Calculated properties

clean Ru(0001), bis(ethylcyclopentadienyl)ruthenium adsorbed on a full inhibitor layer of diethyl disulfide (bound by Et2S2 → 2 C2H5S*; 2.5 per nm²), 1.57 nm² cell, gas at 10 Pa by transition-state theory on r2SCAN+rVV10 (remark: not checked against measurements; with estimated vibrations) => base-10 logarithm of the equilibrium fractional coverage of the intact adsorbate at 250 °C, without reactions -9.4
hydroxylated monoclinic HfO2(-111), with 2.3 terminal OH and 2.3 bridging OH per nm², (dimethylamino)trimethylsilane adsorbed, 1.31 nm² cell, gas at 10 Pa by transition-state theory on ωB97M-V//r2SCAN+rVV10 (remark: not checked against measurements) => base-10 logarithm of the equilibrium fractional coverage of the intact adsorbate at 250 °C, without reactions -4.1
amorphous Si₃N₄ with surface densities of 4.3 NH₂ and 4.3 NH per nm², N,N-dimethylaniline adsorbed, 1.16 nm² cell, gas at 10 Pa by transition-state theory on HSE06-D3(BJ)//r2SCAN+rVV10 (remark: not checked against measurements; one patch of a glass that a learned potential made; the reference surface relaxed to a lower form; the slab has a lower form) => base-10 logarithm of the equilibrium fractional coverage of the intact adsorbate at 250 °C, without reactions -5.6
clean W(110), Mo(CO)6 adsorbed on a full inhibitor layer of octylphosphonic acid (bound by OctPO3H2 → PC8H18O3* + ½ H2; 5.4 per nm²), 1.48 nm² cell, gas at 10 Pa by transition-state theory on r2SCAN+rVV10 (remark: not checked against measurements; with estimated vibrations) => base-10 logarithm of the equilibrium fractional coverage of the intact adsorbate at 250 °C, without reactions -8.4
methylated amorphous SiO2 (a model of SiOCH), with 2.8 Si-CH3 and 1.4 OH per nm², H2O adsorbed on a full inhibitor layer of (dimethylamino)trimethylsilane (bound by SiMe3(NMe2) + H* → SiC3H9* + C2H7N; 0.7 per nm²), 1.45 nm² cell, gas at 10 Pa by transition-state theory on rev-vdW-DF2//r2SCAN+rVV10 (remark: r2SCAN+rVV10 missed its lab check on layers' densities and losses; one patch of a glass that a learned potential made; the slab may have a lower form) => base-10 logarithm of the equilibrium fractional coverage of the intact adsorbate at 250 °C, without reactions -8.0
hydroxylated m-ZrO₂(-111), bridging OH coverage 4.5 nm⁻², tricarbonyl(trimethylenemethane)ruthenium adsorbed on a full inhibitor layer of aniline (bound by aniline + OH* → C6H6N* + H2O; 2.3 per nm²), less one molecule per cell,, 1.33 nm² cell, gas at 10 Pa by transition-state theory on r2SCAN+rVV10 (remark: not checked against measurements; with estimated vibrations) => base-10 logarithm of the equilibrium fractional coverage of the intact adsorbate at 250 °C, without reactions -3.7
clean Mo(110), bis(ethylbenzene)molybdenum adsorbed on a full inhibitor layer of ethanol (bound by EtOH → C2H5O* + ½ H2; 5.9 per nm²), 1.54 nm² cell, gas at 10 Pa by transition-state theory on optB88-vdW//r2SCAN+rVV10 (remark: not checked against measurements; with estimated vibrations) => base-10 logarithm of the equilibrium fractional coverage of the intact adsorbate at 250 °C, without reactions -9.2
TiN (100), bare, MoCl5 adsorbed on a full inhibitor layer of methanethiol (bound by MeSH → CH3S* + ½ H2; 6.2 per nm²), 1.78 nm² cell, gas at 10 Pa by transition-state theory on rev-vdW-DF2//r2SCAN+rVV10 (remark: not checked against measurements; it binds more strongly between the inhibitors; its electronic state is in doubt; the adsorbed precursor is ionized, so this holds only at about one per cell; with estimated vibrations) => base-10 logarithm of the equilibrium fractional coverage of the intact adsorbate at 400 °C, without reactions -5.3
clean Cu(111), Hf(NO3)4 adsorbed, 0.88 nm² cell, gas at 10 Pa by transition-state theory on r2SCAN+rVV10 (remark: the adsorbed molecule has a nearly broken bond) => base-10 logarithm of the equilibrium fractional coverage of the intact adsorbate at 250 °C, without reactions -0.5
amorphous Al₂O₃ surface with an OH density of 7.2 nm⁻², MoCl5 adsorbed on a full inhibitor layer of CF3C2H4SH (bound by CF3C2H4SH + OH* → C3H4SF3* + H2O; 2.7 per nm²), 1.11 nm² cell, gas at 10 Pa by transition-state theory on r2SCAN+rVV10 (remark: not checked against measurements; one patch of a glass that a learned potential made; the slab has a lower form; with estimated vibrations) => base-10 logarithm of the equilibrium fractional coverage of the intact adsorbate at 400 °C, without reactions -2.2